DFT (r2SCAN) run on 4H-carborundum (P63mc), C-on-Si antisite defect paired with a P atom occupying a Si lattice site (C_Si–P_Si), 4H polytype, charge -1, C1 symmetry, local vibrational mode: the only one found about its light atoms, mainly a stretch of C-P (remark: further local modes may be missing; may lie within the host's longitudinal optical band) finished: share of the mode's kinetic energy (on a C 1.71 Å from the defect's P) = 0.74, share of the mode's kinetic energy (on the defect's P) = 0.12
DFT (r2SCAN) run on germanium-I, Al at a substitutional site paired with Li at an interstitial site (Al_Ge–Li_i), at the measured lattice, charge 0, C3v symmetry, local vibrational mode: the 4th highest of 4, shared by the defect's Al and Li finished: share of the mode's kinetic energy (on the defect's Li) = 0.58, share of the mode's kinetic energy (on the defect's Al) = 0.14, share of the mode's kinetic energy (on a Ge 2.40 Å from the defect's Al) = 0.11, share of the mode's kinetic energy (on a Ge 2.55 Å from the defect's Li, the highest in share of 3 such) = 0.04, share of the mode's kinetic energy (on a Ge 2.55 Å from the defect's Li, the 2nd highest in share of 3 such) = 0.03, share of the mode's kinetic energy (on a Ge 2.55 Å from the defect's Li, the 3rd highest in share of 3 such) = 0.03
DFT (r2SCAN) run on cubic yttrium sesquioxide, Ge atom occupying an Y lattice site paired with a N atom occupying an O lattice site (Ge_Y–N_O), charge +1, C1 symmetry, local vibrational mode: the 3rd highest of 4 (remark: may lie within the host's longitudinal optical band) finished: share of the mode's kinetic energy (on an O 2.85 Å from the defect's N) = 0.22, share of the mode's kinetic energy (on the defect's N) = 0.12, share of the mode's kinetic energy (on an O 3.01 Å from the defect's N) = 0.12, share of the mode's kinetic energy (on a Ge 1.86 Å from the defect's N) = 0.06, share of the mode's kinetic energy (on a nearby O) = 0.02, share of the mode's kinetic energy (on an O 3.03 Å from the defect's N) = 0.02
DFT (r2SCAN) run on wurtzite GaN (P63mc), B on Ga's site next to interstitial Be, charge 0, C1 but nearly Cs symmetry, local vibrational mode: the 10th highest of 13, in a phonon gap finished: share of the mode's kinetic energy (on a Ga 2.09 Å from the defect's Be) = 0.02
DFT (r2SCAN) run on wurtzite zinc monoxide, Al atom occupying a Zn lattice site paired with a Cu atom occupying a Zn lattice site (Al_Zn–Cu_Zn), charge 0, C1 symmetry, local vibrational mode: the 4th highest of 7, mostly of atoms other than the defect's Al (remark: the structure may be metastable in r2SCAN) finished: share of the mode's kinetic energy (on an O 1.80 Å from the defect's Al, the higher in share of 2 such) = 0.33, share of the mode's kinetic energy (on an O 1.80 Å from the defect's Al, the lower in share of 2 such) = 0.28, share of the mode's kinetic energy (on an O 1.79 Å from the defect's Al) = 0.23, share of the mode's kinetic energy (on an O 1.75 Å from the defect's Al) = 0.08, share of the mode's kinetic energy (on the defect's Al) = 0.05
DFT (r2SCAN) run on zinc-blende indium monophosphide, P-on-In antisite defect paired with a P-on-In antisite defect (P_In–P_In), charge +2, Cs symmetry, local vibrational mode: the 5th highest of 12 found about its light atoms (remark: the defect has a further local mode, which wasn't calculated; further local modes may be missing; may depend on the cell's size and k-points) finished: share of the mode's kinetic energy (on the defect's P with the longer distance to its nearest P) = 0.36, share of the mode's kinetic energy (on a P 2.29 Å from the defect's P, the higher in share of 2 such) = 0.18, share of the mode's kinetic energy (on a P 2.29 Å from the defect's P, the lower in share of 2 such) = 0.17, share of the mode's kinetic energy (on the defect's P with the shorter distance to its nearest P) = 0.12, share of the mode's kinetic energy (on a P 2.25 Å from the defect's P) = 0.04, share of the mode's kinetic energy (on a P 2.28 Å from the defect's P, the higher in share of 2 such) = 0.04
DFT (r2SCAN) run on cubic carbon (C) (Fd-3m), Mg at a substitutional site paired with H at an interstitial site (Mg_C–H_i), charge 0, Cs symmetry, local vibrational mode: the highest of 2, mainly a stretch of C-H (remark: may depend on the cell's size and k-points) finished: share of the mode's kinetic energy (on the defect's H) = 0.95, share of the mode's kinetic energy (on a C 1.04 Å from the defect's H) = 0.05, angle of the motion from a ⟨111⟩ direction (for the defect's H) = 6 degrees
DFT (r2SCAN) run on bixbyite diindium trioxide (Ia-3), Si atom occupying an In lattice site paired with a Si atom occupying an In lattice site (Si_In–Si_In), charge +2, C1 symmetry, local vibrational mode: the 7th highest of 8 found about its light atoms (remark: further local modes may be missing) finished: share of the mode's kinetic energy (on an O 1.70 Å from the defect's Si, the higher in share of 2 such) = 0.35, share of the mode's kinetic energy (on an O 1.70 Å from the defect's Si, the lower in share of 2 such) = 0.24, share of the mode's kinetic energy (on the defect's Si with the shorter distance to its nearest O) = 0.18, share of the mode's kinetic energy (on an O 1.69 Å from the defect's Si) = 0.05
DFT (r2SCAN) run on zinc-blende gallium(III) antimonide, Si atom occupying a Sb lattice site paired with a Sb vacancy defect (Si_Sb–Vac_Sb), charge 0, C1 symmetry, local vibrational mode: the highest of 3 finished: share of the mode's kinetic energy (on the defect's Si) = 0.80, share of the mode's kinetic energy (on a Ga 2.39 Å from the defect's Si) = 0.13, share of the mode's kinetic energy (on a Ga 2.43 Å from the defect's Si, the higher in share of 2 such) = 0.04, share of the mode's kinetic energy (on a Ga 2.43 Å from the defect's Si, the lower in share of 2 such) = 0.02, angle of the motion from a ⟨100⟩ direction (for the defect's Si) = 14 degrees
DFT (r2SCAN) run on monoclinic zirconium(IV) oxide (P21/c), Si atom occupying a Zr lattice site paired with F at an interstitial site (Si_Zr–F_i), charge -1, C1 symmetry, local vibrational mode: the 3rd highest of 4 finished: share of the mode's kinetic energy (on an O 1.60 Å from the defect's Si) = 0.42, share of the mode's kinetic energy (on the defect's Si) = 0.25, share of the mode's kinetic energy (on an O 1.59 Å from the defect's Si) = 0.13, share of the mode's kinetic energy (on the defect's F) = 0.11, share of the mode's kinetic energy (on an O 1.62 Å from the defect's Si) = 0.07
DFT (r2SCAN) run on hexagonal germanium(IV) oxide, P atom occupying a Ge lattice site paired with an O vacancy defect (P_Ge–Vac_O), charge -1, C1 symmetry, local vibrational mode: the 4th highest of 7, in a phonon gap finished: share of the mode's kinetic energy (on a nearby Ge, the lower in share of 2 such) = 0.03, angle of the motion from the c axis (for the defect's P) = 81 degrees
DFT (r2SCAN) run on cubic aluminium arsenide, C atom occupying an As lattice site paired with a Te atom occupying an As lattice site (C_As–Te_As), charge 0, Cs symmetry, local vibrational mode: the 5th highest of 13 found about its light atoms, mostly of atoms other than the defect's C, in a phonon gap (remark: further local modes may be missing) finished: share of the mode's kinetic energy (on an Al 2.00 Å from the defect's C) = 0.29, share of the mode's kinetic energy (on a nearby Al) = 0.07, share of the mode's kinetic energy (on an Al 2.03 Å from the defect's C, the higher in share of 2 such) = 0.06, share of the mode's kinetic energy (on an Al 2.03 Å from the defect's C, the lower in share of 2 such) = 0.06
DFT (r2SCAN) run on sapphire (aluminum(III) oxide), C atom occupying an Al lattice site paired with a C atom occupying an Al lattice site (C_Al–C_Al), charge -2, Ci symmetry, local vibrational mode: the 3rd highest of 5, shared by the defect's C and C finished: share of the mode's kinetic energy (on one of the defect's two C) = 0.33, share of the mode's kinetic energy (on the other of the defect's two C) = 0.33, share of the mode's kinetic energy (on an O 1.31 Å from the defect's C, the higher in share of 2 such) = 0.16, share of the mode's kinetic energy (on an O 1.31 Å from the defect's C, the lower in share of 2 such) = 0.16, angle of the motion from the c axis (for one of the defect's two C) = 36 degrees
DFT (r2SCAN) run on BN (F-43m), vacancy of N next to interstitial H, charge +1, nearly C3v symmetry, local vibrational mode: the only one, mainly a stretch of B-H finished: share of the mode's kinetic energy (on the defect's H) = 0.93, share of the mode's kinetic energy (on a B 1.22 Å from the defect's H) = 0.06, angle of the motion from a ⟨111⟩ direction (for the defect's H) = 0 degrees
DFT (r2SCAN) run on zinc-blende SiGe (F-43m), P atom occupying a Ge lattice site paired with O at an interstitial site (P_Ge–O_i), an ordered alloy, charge -1, C2v symmetry, local vibrational mode: the 6th highest of 8, in a phonon gap finished: share of the mode's kinetic energy (on a Si 2.28 Å from the defect's P, the higher in share of 2 such) = 0.17, share of the mode's kinetic energy (on a Si 2.28 Å from the defect's P, the lower in share of 2 such) = 0.17, share of the mode's kinetic energy (on the defect's O) = 0.16, share of the mode's kinetic energy (on a Si 1.72 Å from the defect's O, the higher in share of 2 such) = 0.13, share of the mode's kinetic energy (on a Si 1.72 Å from the defect's O, the lower in share of 2 such) = 0.12, share of the mode's kinetic energy (on the defect's P) = 0.07
DFT (r2SCAN) run on hafnium zirconate (HfZrO4) (Pc), C atom occupying an O lattice site paired with a Si atom occupying a Hf lattice site (C_O–Si_Hf), polar orthorhombic phase, Hf and Zr in alternate (001) planes, charge -2, at a 4-fold site of O, C1 symmetry, local vibrational mode: the 2nd highest of 3 (remark: the structure may be metastable in r2SCAN) finished: share of the mode's kinetic energy (on an O 1.68 Å from the defect's Si) = 0.32, share of the mode's kinetic energy (on an O 1.70 Å from the defect's Si) = 0.30, share of the mode's kinetic energy (on the defect's Si) = 0.17
DFT (r2SCAN) run on ferroelectric orthorhombic hafnium(IV) oxide, C atom occupying an O lattice site paired with a Mg atom occupying a Hf lattice site (C_O–Mg_Hf), charge -1, at a 3-fold site of O, C1 symmetry, local vibrational mode: the only one, mainly a stretch of O-C finished: share of the mode's kinetic energy (on the defect's C) = 0.65, share of the mode's kinetic energy (on an O 1.43 Å from the defect's C) = 0.33
DFT (r2SCAN) run on rutile SnO2 (P42/mnm), Si on Sn's site, charge 0, D2h symmetry, local vibrational mode: the 3rd highest of 3, in a phonon gap (remark: may lie within the host's longitudinal optical band) finished: share of the mode's kinetic energy (on the defect's Si) = 0.40, share of the mode's kinetic energy (on an O 1.88 Å from the defect's Si, the higher in share of 2 such) = 0.07, share of the mode's kinetic energy (on an O 1.88 Å from the defect's Si, the lower in share of 2 such) = 0.07, share of the mode's kinetic energy (on an O 1.85 Å from the defect's Si, the highest in share of 4 such) = 0.04, share of the mode's kinetic energy (on an O 1.85 Å from the defect's Si, the 2nd highest in share of 4 such) = 0.04, share of the mode's kinetic energy (on an O 1.85 Å from the defect's Si, the 3rd highest in share of 4 such) = 0.04
DFT (r2SCAN) run on Cu2O (Pn-3m), vacancy of Cu next to interstitial H, charge 0, C3v symmetry, local vibrational mode: the 5th highest of 5, mostly of atoms other than the defect's H, in a phonon gap (remark: may depend on the cell's size and k-points) finished: share of the mode's kinetic energy (on an O 1.03 Å from the defect's H) = 0.40, share of the mode's kinetic energy (on a nearby O) = 0.26, share of the mode's kinetic energy (on the defect's H) = 0.02
DFT (r2SCAN) run on zinc-blende gallium monophosphide (F-43m), Si atom occupying a Ga lattice site paired with a Ga vacancy defect (Si_Ga–Vac_Ga), charge -2, Cs symmetry, local vibrational mode: the highest of 4, mainly a stretch of P-Si finished: share of the mode's kinetic energy (on the defect's Si) = 0.59, share of the mode's kinetic energy (on a P 2.23 Å from the defect's Si) = 0.29, share of the mode's kinetic energy (on a P 2.30 Å from the defect's Si) = 0.06, angle of the motion from a ⟨111⟩ direction (for the defect's Si) = 16 degrees
DFT (r2SCAN) run on wurtzite AlN (P63mc), B on Al's site next to interstitial N, charge +2, Cs symmetry, local vibrational mode: the 3rd highest of 5 finished: share of the mode's kinetic energy (on the defect's B) = 0.27, share of the mode's kinetic energy (on an N 1.47 Å from the defect's B, the higher in share of 2 such) = 0.19, share of the mode's kinetic energy (on an N 1.47 Å from the defect's B, the lower in share of 2 such) = 0.19, share of the mode's kinetic energy (on the defect's N) = 0.14, share of the mode's kinetic energy (on an N 1.42 Å from the defect's N, the higher in share of 2 such) = 0.08, share of the mode's kinetic energy (on an N 1.42 Å from the defect's N, the lower in share of 2 such) = 0.07
DFT (r2SCAN) run on A-lanthanum sesquioxide, Al atom occupying a La lattice site paired with H at an interstitial site (Al_La–H_i), charge -1, Cs symmetry, local vibrational mode: the 4th highest of 7, mainly a stretch of O-Al finished: share of the mode's kinetic energy (on an O 1.78 Å from the defect's Al) = 0.40, share of the mode's kinetic energy (on the defect's Al) = 0.38, share of the mode's kinetic energy (on the defect's H) = 0.07, share of the mode's kinetic energy (on an O 1.79 Å from the defect's Al, the higher in share of 2 such) = 0.05, share of the mode's kinetic energy (on an O 1.79 Å from the defect's Al, the lower in share of 2 such) = 0.03, angle of the motion from the c axis (for the defect's Al) = 88 degrees
DFT (r2SCAN) run on zinc-blende GaAs (F-43m), C on As's site next to Ga on As's site, charge +1, Cs symmetry, local vibrational mode: the 2nd highest of 3 (remark: the structure may be metastable in r2SCAN; the ground state's spin is unsure) finished: share of the mode's kinetic energy (on the defect's C) = 0.94, share of the mode's kinetic energy (on a Ga 2.05 Å from the defect's C, the higher in share of 2 such) = 0.03, share of the mode's kinetic energy (on a Ga 2.05 Å from the defect's C, the lower in share of 2 such) = 0.03, angle of the motion from a ⟨110⟩ direction (for the defect's C) = 1 degrees
DFT (r2SCAN) run on monoclinic gallium sesquioxide, Si atom occupying a Ga lattice site paired with a Ti atom occupying a Ga lattice site (Si_Ga–Ti_Ga), charge +1, at a 4-fold site of Ga and a 6-fold site of Ga, Cs symmetry, local vibrational mode: the 3rd highest of 4 finished: share of the mode's kinetic energy (on the defect's Si) = 0.32, share of the mode's kinetic energy (on an O 1.65 Å from the defect's Si, the higher in share of 2 such) = 0.23, share of the mode's kinetic energy (on an O 1.65 Å from the defect's Si, the lower in share of 2 such) = 0.22, share of the mode's kinetic energy (on an O 1.66 Å from the defect's Si) = 0.11
DFT (r2SCAN) run on 2H-tungsten(IV) sulfide (P63/mmc), Ta atom occupying a W lattice site paired with H at an interstitial site (Ta_W–H_i), 2H polytype, at the measured lattice, charge 0, C2v symmetry, local vibrational mode: the 2nd highest of 4 finished: share of the mode's kinetic energy (on the defect's H) = 1, angle of the motion from the c axis (for the defect's H) = 90 degrees
DFT (r2SCAN) run on tetragonal hafnium(IV) silicate (HfSiO4) (I41/amd), B atom occupying a Si lattice site paired with an O vacancy defect (B_Si–Vac_O), charge 0, Cs symmetry, local vibrational mode: the 2nd highest of 2 (remark: may lie within the host's longitudinal optical band) finished: share of the mode's kinetic energy (on the defect's B) = 0.48, share of the mode's kinetic energy (on an O 1.40 Å from the defect's B, the higher in share of 2 such) = 0.11, share of the mode's kinetic energy (on an O 1.40 Å from the defect's B, the lower in share of 2 such) = 0.11, angle of the motion from the c axis (for the defect's B) = 90 degrees
DFT (r2SCAN) run on rock-salt magnesium monoxide, B atom occupying a Mg lattice site paired with a Mg vacancy defect (B_Mg–Vac_Mg), charge -1, Cs symmetry, local vibrational mode: the 2nd highest of 4 finished: share of the mode's kinetic energy (on the defect's B) = 0.65, share of the mode's kinetic energy (on an O 1.39 Å from the defect's B, the higher in share of 2 such) = 0.14, share of the mode's kinetic energy (on an O 1.39 Å from the defect's B, the lower in share of 2 such) = 0.14, share of the mode's kinetic energy (on an O 1.46 Å from the defect's B) = 0.03, angle of the motion from a ⟨111⟩ direction (for the defect's B) = 25 degrees
DFT (r2SCAN) run on 2H-MoS2 (P63/mmc), C on S's site next to C on S's site, 2H polytype, at the measured lattice, charge -2, D3h symmetry, local vibrational mode: the 3rd highest of 4, shared by the defect's C and C, 2-fold degenerate finished: share of the mode's kinetic energy (on one of the defect's two C) = 0.50, share of the mode's kinetic energy (on the other of the defect's two C) = 0.48